Simulation summary

crystal  symmetry  system  theory  remark  result
Sr4AgCu3  Pmm2  +0.5% uniaxial strain along [100]  r2SCAN  -  average volume per atom 29 Å^3/atom
CaCuCl<sub>4</sub>  I4/mcm  -  MACE-MPA-0 (machine-learned potential)  -  average volume per atom 24 Å^3/atom
In<sub>2</sub>BiO<sub>5</sub>  C2/c  -  AM05  doubtful: it includes the strain energy of another functional's geometry  E<sub>form</sub> -1.3 eV/atom
ScAuSe2  R-3m  -  PBEsol  -  E<sub>form</sub> -0.8 eV/atom
MnS  I-4m2  -  PBEsol  -  calculated electronic band gap 0.7 eV
Zr3Ni4  I4/mmm  -  MACE-MPA-0 (machine-learned potential)  -  arithmetic mean of the Voigt and Reuss shear moduli 47.76 GPa; Hill-averaged Young's modulus 125.3 GPa; elastic tensor component C<sub>11</sub> 164.5 GPa; elastic tensor component C<sub>12</sub> 96.51 GPa; elastic tensor component C<sub>13</sub> 82.85 GPa; elastic tensor component C<sub>33</sub> 150.3 GPa
MnFe<sub>2</sub>Ni  P4/mmm  (001) plane strained biaxially by -1.6%  r2SCAN  -  net magnetization 2.5 μB per atom
Al5N3As2  C2  -  vdW-DF2  doubtful  hole effective mass m<sub>h</sub>* harmonically averaged over directions 1.536 m_e
Nb<sub>3</sub>Si<sub>2</sub>  P4/mbm  (110) plane strained biaxially by -3%  MN15-L  -  density of states N(E) averaged over approximately E<sub>F</sub> ± 0.2 eV 0.659 states/eV per atom
MgGeO<sub>3</sub>  Pbca  -  r2SCAN+D3(BJ)-ATM  -  electron band mass 0.39 m_e
SrMnNiGa<sub>2</sub>  C2  -  HSE06  doubtful: it includes the strain energy of another functional's geometry  E<sub>form</sub> -0.2 eV/atom
CuNi<sub>5</sub>Zn<sub>2</sub>  I4/mmm  using the CuNi<sub>5</sub>Al<sub>2</sub> cell parameters  PBEsol+DMFT  -  calculated electronic band gap 0.0 eV